bare TiC(100) surface, ordered monolayer of the carboxylic acid C9H18O2 (R-COOH → RCOO* + ½ H2, R = octyl) | optB88-vdW on rev-vdW-DF2 geometries (remark: this kind of calculation missed its lab check) | coverage Γ of lowest E per molecule (tested at 3.57, 4.29 and 5.36) 4.29 molecules/nm²
bare RuAl(110) surface, ordered monolayer of the phosphonic acid C4H11O3P (R-PO(OH)2 → RPO3* + H2, R = butyl) | BEEF-vdW on rev-vdW-DF2 geometries (remark: this kind of calculation missed its lab check; r2SCAN+rVV10's magnetism here may be an artefact; at one density or more, the molecules pull a cation off the surface, and may etch it) | grafting density σ with the lower energy per molecule (tested at 3.19 and 3.99) 3.19 molecules/nm²
bare Cu(110), ordered monolayer of the amine C10H6F17N (R-NH2 → RNH2*, R = 1H,1H,2H,2H-perfluorodecyl) | r²SCAN+rVV10 on rev-vdW-DF2 geometries (remark: this kind of calculation missed its lab check) | coverage Γ of lowest E per molecule (tested at 2.79, 3.19 and 3.72) 2.79 molecules/nm²
pristine (010) surface of β-Ga₂O₃, ordered monolayer of the phosphonic acid C18H39O3P (R-PO(OH)2 → RPO3H* + H*, R = octadecyl, H* on a surface anion) | r²SCAN+rVV10 on rev-vdW-DF2 geometries (remark: this kind of calculation missed its lab check; at one density or more, protons moved, so the layer isn't quite the equation's product; at one density or more, includes a rearrangement of the surface) | coverage Γ of lowest E per molecule (tested at 1.46, 2.91 and 4.37) 1.46 molecules/nm²
bare GaN(101̄0) surface, ordered monolayer of the sulfonic acid C4H10O3S (R-SO3H → RSO3* + H*, R = butyl, H* on a surface anion) | r²SCAN+rVV10 on rev-vdW-DF2 geometries (remark: this kind of calculation missed its lab check) | coverage Γ of lowest E per molecule (tested at 2.43, 3.04 and 4.06) 3.04 molecules/nm²
bare AlN(10-10), ordered monolayer of the carboxylic acid C7H6O2 (R-COOH → RCOO* + H*, R = phenyl, H* on a surface anion) | BEEF-vdW on rev-vdW-DF2 geometries (remark: this kind of calculation missed its lab check) | coverage Γ of lowest E per molecule (tested at 2.59, 3.24 and 4.32) 3.24 molecules/nm²
unpassivated tetragonal W₂N(001) slab with the β-Mo₂N structure, ordered monolayer of the thiol C12H26S (R-SH → RS* + ½ H2, R = dodecyl) | BEEF-vdW on rev-vdW-DF2 geometries (remark: this kind of calculation missed its lab check) | grafting density σ with the lower energy per molecule (tested at 3.64 and 5.46) 3.64 molecules/nm²
bare TiN(100) surface, ordered monolayer of the sulfonic acid C8H18O3S (R-SO3H → RSO3* + ½ H2, R = octyl) | BEEF-vdW on rev-vdW-DF2 geometries (remark: this kind of calculation missed its lab check) | coverage Γ of lowest E per molecule (tested at 3.2, 3.74 and 4.48) 3.20 molecules/nm²
H-saturated diamond(111) with a single H bonded to each surface C atom, ordered monolayer of the alkyne C6H10 (C-H* + R-C≡CH → C-CH=CHR*, R = butyl) | optB88-vdW on rev-vdW-DF2 geometries (remark: this kind of calculation missed its lab check) | coverage Γ of lowest E per molecule (tested at 3.65, 4.56 and 5.21) 5.21 molecules/nm²
bare Mo(110) surface, ordered monolayer of the alcohol C4H10O (R-OH → RO* + ½ H2, R = butyl) | r²SCAN+rVV10 on rev-vdW-DF2 geometries (remark: this kind of calculation missed its lab check) | coverage Γ of lowest E per molecule (tested at 3.58, 4.09 and 4.77) 3.58 molecules/nm²
bare Ti(0001) surface, ordered monolayer of the phosphonic acid C10H6F17O3P (R-PO(OH)2 → RPO3H* + ½ H2, R = 1H,1H,2H,2H-perfluorodecyl) | r²SCAN+rVV10 on rev-vdW-DF2 geometries (remark: this kind of calculation missed its lab check; r2SCAN+rVV10's magnetism here may be an artefact; at one density or more, a packing with broken molecules is lower, so the layer may not last; at one density or more, without spin, though the layer may be magnetic; at one density or more, a packing that reacted further is lower, so the layer may not last) | coverage Γ of lowest E per molecule (tested at 2.25, 2.69 and 3.37) 2.25 molecules/nm²
bare Ru(0001) surface, ordered monolayer of the amine C10H6F17N (R-NH2 → RNH2*, R = 1H,1H,2H,2H-perfluorodecyl) | optB88-vdW on rev-vdW-DF2 geometries (remark: this kind of calculation missed its lab check) | coverage Γ of lowest E per molecule (tested at 2.27, 2.65 and 3.17) 2.65 molecules/nm²
bare WC(0001), ending in W, ordered monolayer of the phosphonic acid C10H6F17O3P (R-PO(OH)2 → RPO3H* + ½ H2, R = 1H,1H,2H,2H-perfluorodecyl) | rev-vdW-DF2 (remark: this kind of calculation missed its lab check) | coverage Γ of lowest E per molecule (tested at 2.28, 2.73 and 3.42) 3.42 molecules/nm²
bare Pd(111) surface, ordered monolayer of the amine C4H11N (R-NH2 → RNH2*, R = butyl) | rev-vdW-DF2 (remark: this kind of calculation missed its lab check; r2SCAN+rVV10's magnetism here may be an artefact) | coverage Γ of lowest E per molecule (tested at 3.81, 4.36 and 5.09) 3.81 molecules/nm²
bare θ-TaN(0001), ending in Ta, ordered monolayer of the thiol C12H26S (R-SH → RS* + ½ H2, R = dodecyl) | BEEF-vdW on rev-vdW-DF2 geometries (remark: this kind of calculation missed its lab check) | coverage Γ of lowest E per molecule (tested at 3.84, 4.48 and 5.38) 3.84 molecules/nm²
uncovered (110) surface of SnO₂ with the rutile structure, ordered monolayer of the carboxylic acid C5H10O2 (R-COOH → RCOO* + H*, R = butyl, H* on a surface anion) | BEEF-vdW on rev-vdW-DF2 geometries (remark: this kind of calculation missed its lab check; sensitive to the slab's thickness; at one density or more, not every molecule is bonded to the surface; at one density or more, protons moved, so the layer isn't quite the equation's product) | coverage Γ of lowest E per molecule (tested at 2.33, 3.11 and 4.66) 2.33 molecules/nm²
bare W(110) surface, ordered monolayer of the carboxylic acid C13H23F3O2 (R-COOH → RCOO* + ½ H2, R = 12,12,12-trifluorododecyl) | optB88-vdW on rev-vdW-DF2 geometries (remark: this kind of calculation missed its lab check; at one density or more, a carboxylate has bent over, and binds through its carbon too) | coverage Γ of lowest E per molecule (tested at 3.54, 4.04 and 4.72) 3.54 molecules/nm²
uncovered (110) surface of TiO₂ with the rutile structure, ordered monolayer of the thiol C12H10S (R-SH → RS* + H*, R = biphenyl-4-yl, H* on a surface anion) | optB88-vdW on rev-vdW-DF2 geometries (remark: this kind of calculation missed its lab check; sensitive to the slab's thickness; at one density or more, not every molecule is bonded to the surface; at one density or more, protons moved, so the layer isn't quite the equation's product) | coverage Γ of lowest E per molecule (tested at 2.61, 3.49 and 5.23) 2.61 molecules/nm²
clean (0001) facet of α-phase Al₂O₃, ordered monolayer of the carboxylic acid C12H25NO2 (R-COOH → RCOO* + H*, R = 11-aminoundecyl, H* on a surface anion) | BEEF-vdW on rev-vdW-DF2 geometries (remark: this kind of calculation missed its lab check) | coverage Γ of lowest E per molecule (tested at 2.56, 3.41 and 5.11) 3.41 molecules/nm²
bare La₂O₃(0001) in its hexagonal polymorph, ordered monolayer of the thiol C6H6S (R-SH → RS* + H*, R = phenyl, H* on a surface anion) | r²SCAN+rVV10 on rev-vdW-DF2 geometries (remark: this kind of calculation missed its lab check; at one density or more, includes a rearrangement of the surface) | coverage Γ of lowest E per molecule (tested at 2.99, 3.74 and 4.99) 3.74 molecules/nm²
Ge(111), with one H on each top Ge atom, ordered monolayer of the alkene C12H7F17 (Ge-H* + R-CH=CH2 → Ge-CH2CH2R*, R = 1H,1H,2H,2H-perfluorodecyl) | rev-vdW-DF2 (remark: this kind of calculation missed its lab check) | coverage Γ of lowest E per molecule (tested at 2.41, 2.89 and 3.61) 2.89 molecules/nm²
bare Al(111) surface, ordered monolayer of the amine C8H19N (R-NH2 → RNH2*, R = octyl) | r²SCAN+rVV10 on rev-vdW-DF2 geometries (remark: this kind of calculation missed its lab check) | coverage Γ of lowest E per molecule (tested at 3.63, 4.15 and 4.84) 3.63 molecules/nm²
bare Ir(111), ordered monolayer of the phosphonic acid C11H25O3P (R-PO(OH)2 → RPO3H* + ½ H2, R = undecyl) | optB88-vdW on rev-vdW-DF2 geometries (remark: this kind of calculation missed its lab check) | coverage Γ of lowest E per molecule (tested at 3.93, 4.49 and 5.24) 4.49 molecules/nm²